Calculated properties

third intermediate in the aqueous cleavage of the Si-N bond of Si(NH2)2(OH)-NHSiH3 (a cluster model of silicon nitride) by HF with acetic acid, 3 further explicit waters, etchant at 1 mol/L, its parts already together, associative path; at this point: adduct | B3LYP-D4/C-PCM | Si–N distance to the leaving group: 1.775 Å | internuclear separation R(Si–F) of the new bond: 1.725 Å | new bond–leaving group bond angle: 90 degrees
third transition state in the aqueous cleavage of the Si-N bond of Si(NH2)2(OH)-NHSiH3 (a cluster model of silicon nitride) by HF2⁻ with NH4⁺, 3 further explicit waters, etchant at 1 mol/L, its parts already together, associative path; at this point: Si-F forms | B3LYP-D4/C-PCM | Si–N distance to the leaving group: 1.736 Å | imaginary frequency (absolute value): 144 cm⁻¹ | interatomic distance r(Si-F) for the developing bond: 2.505 Å | ∠(forming bond, bond to LG): 83 degrees
fifth intermediate in the aqueous cleavage of the Si-N bond of Si(NH2)2F-NHSiH3 (a cluster model of silicon nitride) by water (helped by H2PO4⁻), 3 further explicit waters, etchant at 1 mol/L, associative path; at this point: adduct | B3LYP-D4/C-PCM | Si–N distance to the leaving group: 1.774 Å
the first transition state in the aqueous cleavage of the Si-N bond of Si(NHSiH3)F2-NHSiH3 (a cluster model of silicon nitride) by HF with H3O⁺, 3 further explicit waters, etchant at 1 mol/L, its parts already together, associative path; at this point: Si-F forms and H transfer | B3LYP-D4/C-PCM (remark: a structure keeps a stray imaginary mode) | Si–N distance to the leaving group: 1.728 Å | imaginary frequency (absolute value): 162 cm⁻¹ | interatomic distance r(Si-F) for the developing bond: 2.353 Å | ∠(forming bond, bond to LG): 80 degrees